Calculated properties

Within r²SCAN, a neutral Lu vacancy in Lu2Si2O7 [P43212] (Lu-rich) is found to have a formation energy of 15.1 eV.